First-principles data

Task: estimate the HSE06 hybrid DFT result for a pair made of substitutional C and substitutional Sb (CSi–SbSi) in diamond cubic silicon (charge 0, spin 1/2, about C3v symmetry, nucleus: Si with 1 C at 1.94 Å and 3 Si at 2.36 to 2.41 Å, 1.94 Å from the atom with the most spin, mean of 3 alike) (remark: the isotropic part lacks core polarization).
Answer: isotropic part of the ²⁹Si hyperfine tensor 11.3 MHz and anisotropic part b of the silicon-29 hyperfine interaction (where A∥ = a + 2b) -0.58 MHz